Calculated properties

ordered Mg$_{0.5}$Zn$_{0.5}$O (Pmc2$_1$), substitutional Mn on the Zn site, alloy with ordered site occupancies by hybrid DFT (HSE06) (remark: this method missed its lab check on levels) → 0–0 transition energy for electron capture starting from charge state +1 2.25 eV, E$_{rel}$ (e⁻ capture at q = +1) 1.37 eV, mean phonon energy E$_{ph}$ for capture of an electron by the +1 charge state 78 meV, lower-bound estimate of the Huang–Rhys parameter S for electron trapping in charge state +1 17.6, classical CC-diagram barrier to nonradiative electron trapping by a defect of charge +1 0.14 eV, E$_{em}$ (radiative e⁻ capture, initial charge +1) 0.89 eV
Ge4SeS3 (P-1), Zr on Ge's site, an ordered alloy, on the 2i site with 2 S + 1 Se neighbours at a mean 2.48 Å by hybrid DFT (HSE06) → 0–0 transition energy for electron capture starting from charge state +2 1.01 eV, E$_{rel}$ (e⁻ capture at q = +2) 0.23 eV, mean phonon energy E$_{ph}$ for capture of an electron by the +2 charge state 25 meV, lower-bound estimate of the Huang–Rhys parameter S for electron trapping in charge state +2 9.0, classical CC-diagram barrier to nonradiative electron trapping by a defect of charge +2 0.68 eV, E$_{em}$ (radiative e⁻ capture, initial charge +2) 0.79 eV
orthorhombic MoO$_3$, substitutional B on the Mo site by r2SCAN+rVV10 with HSE06 band edges → E$_{ZPL}$ (hole capture, initial charge 0) 2.00 eV
Si$_2$CN$_4$ (Aea2), substitutional Y on the Si site by DD-RSH-CAM (remark: this method missed its lab check on levels) → 0–0 transition energy for electron capture starting from charge state 0 5.74 eV, E$_{rel}$ (e⁻ capture at q = 0) 1.33 eV, mean phonon energy E$_{ph}$ for capture of an electron by the 0 charge state 90 meV, classical CC-diagram barrier to nonradiative electron trapping by a defect of charge 0 3.66 eV, E$_{em}$ (radiative e⁻ capture, initial charge 0) 4.41 eV, PL band width W(300 K) for electron capture by the 0 state 0.84 eV
ordered Ga$_{0.75}$Al$_{0.25}$P (P$\bar{4}$3m), substitutional Rh on the Al site, alloy with ordered site occupancies by hybrid DFT (HSE06) (remark: a lower state may be missing; a charge may not be stable) → 0–0 transition energy for electron capture starting from charge state +1 1.42 eV, E$_{rel}$ (e⁻ capture at q = +1) 0.24 eV, mean phonon energy E$_{ph}$ for capture of an electron by the +1 charge state 27 meV, lower-bound estimate of the Huang–Rhys parameter S for electron trapping in charge state +1 8.7, classical CC-diagram barrier to nonradiative electron trapping by a defect of charge +1 1.47 eV, E$_{em}$ (radiative e⁻ capture, initial charge +1) 1.18 eV
orthorhombic Ta$_3$N$_5$, substitutional Ag on the Ta site, Wyckoff position 8f, coordinated by 6 N at 2.09 Å on average by r2SCAN with HSE06 band edges → 0–0 transition energy for electron capture starting from charge state -1 1.36 eV, E$_{rel}$ (e⁻ capture at q = -1) 0.46 eV, mean phonon energy E$_{ph}$ for capture of an electron by the -1 charge state 61 meV, lower-bound estimate of the Huang–Rhys parameter S for electron trapping in charge state -1 7.5, classical CC-diagram barrier to nonradiative electron trapping by a defect of charge -1 0.44 eV, PL band width W(300 K) for electron capture by the -1 state 0.43 eV
cubic BAs, substitutional Pt on the B site by DD-RSH-CAM → 0–0 transition energy for electron capture starting from charge state +1 1.19 eV, E$_{rel}$ (e⁻ capture at q = +1) 0.12 eV, mean phonon energy E$_{ph}$ for capture of an electron by the +1 charge state 50 meV, lower-bound estimate of the Huang–Rhys parameter S for electron trapping in charge state +1 2.3, classical CC-diagram barrier to nonradiative electron trapping by a defect of charge +1 2.44 eV, E$_{em}$ (radiative e⁻ capture, initial charge +1) 1.07 eV
ZrO$_2$ (Pca2$_1$), Fe in an interstitial position by r2SCAN with HSE06 band edges (remark: a lower state may be missing) → 0–0 transition energy for electron capture starting from charge state +3 3.36 eV, E$_{rel}$ (e⁻ capture at q = +3) 0.84 eV, mean phonon energy E$_{ph}$ for capture of an electron by the +3 charge state 70 meV, lower-bound estimate of the Huang–Rhys parameter S for electron trapping in charge state +3 11.9, classical CC-diagram barrier to nonradiative electron trapping by a defect of charge +3 1.90 eV, PL band width W(300 K) for electron capture by the +3 state 0.61 eV